Ca2Ta2O7 (Fd-3m)
functional: DD-RSH-CAM
theoretical minimum direct band gap: 4.557 eV

V<sub>2</sub>Fe<sub>3</sub>Co (P6<sub>3</sub>/mmc)
functional: PBEsol
net magnetization: 0.24 μB per atom